First-principles data

Formula; Case; Functional; Remark; Binding energy E_b of the nitrogen 1s level with respect to the vacuum level of the surface without adsorbates (calibrated to one measured line) [eV]; N 1s relative binding energy (substrate line set to zero) [eV]; N 1s CLS in the initial-state approximation, relative to the substrate peak [eV]; Final-state contribution to the N 1s core-level shift relative to the substrate peak [eV]
β-Si3N4(0001) surface with 6.0 NH2 and 6.0 NH groups per nm²; "surface N atom (bonded to 2 H and 2 Si; donating 2 H bonds to N; 1.4 Å below the adsorbate-free surface's top heavy atom) beside the adsorbed product of the step N-H* + TaCl5 → N-TaCl4* + HCl, adsorption density 0.67 nm⁻²"; r2SCAN ΔSCF on r2SCAN+rVV10 geometries; "its lab check passed, but had no case like this; the product may have lower forms"; 403.00; 2.58; 2.10; 0.48